Task: estimate the rev-vdW-DF2 result for Ag3Li3Ga2 [P-6m2].
Answer: theoretical band gap 0.00 eV